First-principles data

VSi2 in P6222, cleavage along the (10-11) plane, C40 structure, corrugated separation plane with 0.03 Å interdigitation of the two halves, Si on top on both faces by r²SCAN (remark: this cut was chosen for its relaxed work, and a flat one may break fewer bonds) -> number of broken bonds per unit area 59.3 per nm²